| compound | symmetry | method | calculated E_gap [eV] |
|---|---|---|---|
| MgLaAgSi2 | I-4m2 | r²SCAN+SOC | 0.0 |